First-principles data

* BaSb₂Te₄ (P6₃mc), temperature: 300, doping: 20: r²SCAN with spin-orbit coupling conductivity mass with 10²⁰ electrons per cm³ at 300 K 0.62 mₑ, peak power factor with electrons at 300 K for 10 fs 2.1 μW/(cm K²), peak power factor with electrons at 300 K for 10 fs along the best axis 3.1 μW/(cm K²), conductivity mass with 10²⁰ holes per cm³ at 300 K 1.09 mₑ, peak power factor with holes at 300 K for 10 fs 3.2 μW/(cm K²), peak power factor with holes at 300 K for 10 fs along the best axis 4.5 μW/(cm K²)
* CaSn₂Te₃ (P-3m1), temperature: 300, doping: 20: r²SCAN conductivity mass with 10²⁰ electrons per cm³ at 300 K 0.41 mₑ, complexity factor with 10²⁰ electrons per cm³ at 300 K 2.9, peak power factor with electrons at 300 K for 10 fs 16.9 μW/(cm K²), peak power factor with electrons at 300 K for 10 fs along the best axis 30.2 μW/(cm K²), ratio of the best axis's peak power factor with electrons at 300 K to the worst axis's at that doping 1.0, conductivity mass with 10²⁰ holes per cm³ at 300 K 0.30 mₑ
* As₂OsSe (P2₁/c), temperature: 300, doping: 20: r²SCAN with spin-orbit coupling conductivity mass with 10²⁰ electrons per cm³ at 300 K 0.48 mₑ, peak power factor with electrons at 300 K for 10 fs 2.7 μW/(cm K²), peak power factor with electrons at 300 K for 10 fs along the best axis 3.6 μW/(cm K²), conductivity mass with 10²⁰ holes per cm³ at 300 K 0.31 mₑ, peak power factor with holes at 300 K for 10 fs 2.3 μW/(cm K²), peak power factor with holes at 300 K for 10 fs along the best axis 4.4 μW/(cm K²)
* KZr2N3 (P-3m1), temperature: 300, doping: 20: r²SCAN with spin-orbit coupling conductivity mass with 10²⁰ electrons per cm³ at 300 K 0.64 mₑ, peak power factor with electrons at 300 K for 10 fs 16.2 μW/(cm K²), peak power factor with electrons at 300 K for 10 fs along the best axis 18.1 μW/(cm K²), conductivity mass with 10²⁰ holes per cm³ at 300 K 0.81 mₑ, peak power factor with holes at 300 K for 10 fs 35.8 μW/(cm K²), peak power factor with holes at 300 K for 10 fs along the best axis 51.8 μW/(cm K²)